{"compound": "CrGe", "space_group": "Amm2", "method": "r²SCAN", "elastic stiffness constant C11 [GPa]": 215, "elastic stiffness constant C12 [GPa]": 30.6, "elastic stiffness constant C13 [GPa]": 34.4, "elastic stiffness constant C22 [GPa]": 161, "elastic stiffness constant C23 [GPa]": 24.8, "elastic stiffness constant C33 [GPa]": 192}
{"compound": "CsInI4", "space_group": "P21/c", "method": "r²SCAN+rVV10", "elastic stiffness constant C46 [GPa]": 1.4}